First-principles data

* scandium aluminate [P6_3/mmc]: r2SCAN net magnetization 0.00 μ_B/atom
* Mn2VF6 [P42/mnm]: PBE largest local moment 4.17 Bohr magnetons, spontaneous magnetization 0.00 T, ferromagnetic stabilization energy relative to the lowest competing magnetic order -42 meV per magnetic atom
* CrVB4 [P6/mmm]: r2SCAN calculated density 5.15 g/cm³, energy relative to the most stable decomposition products -1 meV/atom, cohesive energy per atom 6.05 eV per atom, D(EF) 0.32 per eV per atom
* Mn3Fe2CoAs3 [Amm2]: PBE calculated bandgap 0.00 eV
* rutile FeF2 [P42/mnm], bands: r2scan: r2SCAN W (frontier d-orbital bandwidth) 3.33 eV, dominant hopping parameter t for the frontier d bands 0.198 eV, spread of the on-site energies of the frontier d orbitals 2.50 eV
* Ba2BC2 [I4/mmm]: PBE net magnetization 0.00 μ_B/atom
* zircon-type CrTmO4: r²SCAN+U (remark: 4f moments left out) net magnetization 0.17 μ_B/atom
* wolframite-type gallium tantalate: r²SCANh net magnetization 0.00 μ_B/atom
* Hf3N3SeCl [R3m]: r²SCAN+rVV10 calculated monolayer Eg,dir − Eg 1.11 eV, isolated-layer ionization energy IE (work function if metallic) 6.05 eV, vacuum level difference across the freestanding monolayer 0.00 eV, calculated Eg(monolayer) − Eg(bulk) 0.00 eV, net sheet magnetisation of a free-standing layer 0 μB per nm²
* ScOCl [Pmmn]: HSE06+D3 average volume per atom 17.9 Å³/atom
* S2OCl6 [P1]: r²SCAN+D4 net magnetization 0.00 μ_B/atom
* LiYW2O8 [P2]: r2SCAN net magnetization 0.00 μ_B/atom
* AgBeBO3 [P21]: r²SCAN+rVV10 calculated density 4.70 g/cm³, energy relative to the most stable decomposition products 126 meV/atom, cohesive energy per atom 5.67 eV per atom
* CdKAs [P6_3/mmc], compare: structure: RPBE RPBE equilibrium volume 33.19 Å³/atom, E_form (GGA-RPBE) -0.407 eV per atom
* rubidium tetrafluoroaluminate [P4/mbm]: HSE06 calculated min. direct gap 9.66 eV
* OsSr2NaO6 [P2_1/c]: r2SCAN calculated density 6.01 g/cm³, energy relative to the most stable decomposition products -41 meV/atom, cohesive energy per atom 5.15 eV per atom